{"formula": "Ir12SnGe3", "sg": "P-42m", "xc": "r2SCAN-L", "remark": "doubtful: it includes the strain energy of another functional's geometry", "energy of mixing from Ir3Ge and Ir3Sn in the I4/mcm structure [meV/atom]": 18.61}